DFT results

Q: What does one-shot HSE06 on r2SCAN+rVV10 orbitals and geometries give for a free-standing (111) slab of monoclinic (P21/c) Hf0.5Zr0.5O2 with 6 cation layers (alternating Hf and Zr planes, bare slab, 2 Y replacing Hf plus 1 O vacancy per 49 Å² in-plane cell, dopants in the topmost cation layer) (remark: not checked against measurements)?
A: The E_sol vs. Y2O3 (bixbyite, consumed) and HfO2 (monoclinic, released) is -0.277 eV per Y.

Task: estimate the r2SCAN+rVV10 result for a free-standing (-111) slab of monoclinic (P21/c) HfO2 with 6 cation layers (bare slab, 2 Y_Hf + 1 V_O per 44 Å² cell, Y in the middle layers) (remark: not checked against measurements).
Answer: E_sol vs. Y2O3 (bixbyite, consumed) and HfO2 (monoclinic, released) 0.818 eV per Y and size of the change in the vacuum-level discontinuity caused by doping 0.52 eV